According to r2SCAN, hexagonal InN has a formation energy of -0.10 eV/atom. Experimentally, it has a formation enthalpy of -4.6 kcal/mol (wurtzite, 298 K). At the r2SCANh level, Ba8CaSn7O16 (space group P1) shows a formation energy of -2.25 eV/atom.